Simulation summary

* CrNbF6 (space group P-1), at a temperature of 300 K: r2SCAN+U frequency below which phonons contribute 50% of κL 52 cm-1, frequency below which phonons contribute 90% of κL 290 cm-1
* Rb2CaP2O6 (space group R-3m): r²SCAN (remark: without LO-TO splitting) highest phonon wavenumber at q = 0 (without LO–TO splitting) 1073 cm-1
* infinite-layer SrCuO2 (space group P4/mmm), at 600 K: r²SCAN phonon frequency below which 50% of the heat is carried for a grain size of 100 nm 124 cm-1, phonon frequency below which 90% of the heat is carried for a grain size of 100 nm 303 cm-1
* BaAlSiH (space group P3m1): r²SCAN ω_max 1375 cm-1, maximum ωLO(Γ) 1364 cm-1, phonon band centre 407 cm-1, equivalent Debye temperature for the first phonon frequency moment 782 K, width of the largest phonon bandgap 454 cm-1, phonon zero-point energy EZP 75.8 meV/atom
* Ca4O3F2 (space group C2/m), at a temperature of 600 K: r²SCAN frequency below which phonons contribute 50% of κL 92 cm-1, frequency below which phonons contribute 90% of κL 228 cm-1
* Zr5Pb3O (space group P63/mcm): r²SCAN pressure coefficient of the highest-frequency mode 6.8 cm-1/GPa, −d ln ω_max/d ln V 2.40, minimum mode Grüneisen parameter γ_min (ω ≥ 50 cm-1) 1.2, B 118 GPa
* Ga(SO4)F (space group C2/c), at 300 K: r²SCAN 100 × F_cubic/F_harmonic at classical thermal displacements 13, four-phonon percentage of the total scattering rate of heat-carrying phonons 20, wave-like tunneling share of κL in percent 7
* Mg(NO3)2 (space group Pa-3): r²SCAN Mg phonon band center 295 cm-1, N phonon band center 964 cm-1, O phonon band center 499 cm-1
* CsPr2Ag3Te5 (space group Cmcm): r2SCAN+rVV10 ω_max 163 cm-1, maximum ωLO(Γ) 163 cm-1, phonon band centre 89 cm-1, equivalent Debye temperature for the first phonon frequency moment 170 K, width of the largest phonon bandgap 0 cm-1, phonon zero-point energy EZP 16.5 meV/atom
* CuNiO2 (space group C2/m): r2SCAN+U ω_max 591 cm-1, maximum ωLO(Γ) 576 cm-1, phonon band centre 323 cm-1, equivalent Debye temperature for the first phonon frequency moment 620 K, width of the largest phonon bandgap 0 cm-1, phonon zero-point energy EZP 60.1 meV/atom
* Ba3Zr2VO9 (space group C2/m): r2SCAN+U mean on-site force constant Φii of Ba 109 N/m, mean on-site force constant Φii of Zr 342 N/m, mean on-site force constant Φii of V 300 N/m, mean on-site force constant Φii of O 157 N/m
* HfGeSe (space group P4/nmm): PBEsol+SOC phonon energy at which the cumulative resistivity at 77 K reaches 50% of its total 16 meV